Task: estimate the HSE06 hybrid DFT result for Pt<sub>4</sub>NiCu<sub>11</sub> in No. 69.
Answer: D(E) averaged from about 0.4 eV below to about 0.4 eV above E<sub>F</sub> 0.351 states/eV per atom

Task: estimate the HSE06 hybrid DFT result for a neutral tellurium vacancy (V<sub>Te</sub>) (site 1 of 8) in MgCd<sub>5</sub>Hg<sub>2</sub>Te<sub>8</sub> in No. 6 (supercell size: 32 atoms).
Answer: D(E) averaged from about 0.4 eV below to about 0.4 eV above E<sub>F</sub> 0.103 states/eV per atom

Task: estimate the DFT (PBEsol) result for Fe5Ga2Al in I4/mmm.
Answer: D(E) averaged from about 0.4 eV below to about 0.4 eV above E<sub>F</sub> 1.128 states/eV per atom, DOS spin polarization near E<sub>F</sub> -33.48 %, VRH shear modulus G 72.84 GPa, VRH-averaged elastic modulus E 192.7 GPa, C11 330.1 GPa and C12 38.69 GPa

Task: estimate the HISS result for Sc<sub>3</sub>AlN<sub>2</sub> in No. 194.
Answer: D(E) averaged from about 0.4 eV below to about 0.4 eV above E<sub>F</sub> 0.254 states/eV per atom

Q: What does r2SCAN meta-GGA give for In4Bi3SbS8 in R-3m?
A: The D(E) averaged from about 0.4 eV below to about 0.4 eV above E<sub>F</sub> is 0.152 states/eV per atom.

Q: What does AM05 give for iron on the platinum site (Fe<sub>Pt</sub>) in Cu3Au-type PtNi<sub>3</sub> (1 out of 8)?
A: The D(E) averaged from about 0.4 eV below to about 0.4 eV above E<sub>F</sub> is 1.480 states/eV per atom, the DOS spin polarization near E<sub>F</sub> is -51.74 %, the net spin magnetization integrated over the cell is 21.47 μB and the maximum local spin moment is 2.886 μB.

Task: estimate the r2SCAN meta-GGA result for lanthanum on the strontium site (La<sub>Sr</sub>) in Ba<sub>2</sub>SrIn in No. 123 (1 out of 8).
Answer: D(E) averaged from about 0.4 eV below to about 0.4 eV above E<sub>F</sub> 1.127 states/eV per atom

Task: estimate the r2SCAN meta-GGA result for Sn substituting for In in Rh2InSi in P4/mmm (1 in 8).
Answer: D(E) averaged from about 0.4 eV below to about 0.4 eV above E<sub>F</sub> 0.334 states/eV per atom

Q: What does TM give for HfCoPdIn in No. 216?
A: The D(E) averaged from about 0.4 eV below to about 0.4 eV above E<sub>F</sub> is 0.509 states/eV per atom and the maximum local spin moment is 1.390 μB.

Task: estimate the r2SCAN meta-GGA result for neutral hydrogen in an interstitial position (H<sub>i</sub>) in Ta<sub>5</sub>MoN<sub>6</sub> in No. 157 (supercell size: 36 atoms).
Answer: D(E) averaged from about 0.4 eV below to about 0.4 eV above E<sub>F</sub> 0.334 states/eV per atom

Task: estimate the HSE06 hybrid DFT result for a neutral Ga vacancy (site 2 of 3) in Ga3BN2P2 in P3m1 (32-atom cell).
Answer: D(E) averaged from about 0.4 eV below to about 0.4 eV above E<sub>F</sub> 0.111 states/eV per atom

Task: estimate the HSE06 hybrid DFT result for Hf<sub>2</sub>Ti<sub>3</sub>Rh in No. 166.
Answer: D(E) averaged from about 0.4 eV below to about 0.4 eV above E<sub>F</sub> 1.017 states/eV per atom